Calculated properties

Compound & Symmetry & Method & Binding energy Eb of the lowest-energy direct exciton [eV] & First bright exciton energy EX [eV] & n at 589 nm including e–h interaction \\
\hline
rhombohedral Cs2PbS2O8 & R-3m & HSE06+BSE & 1.186 & 4.800 & 1.844 \\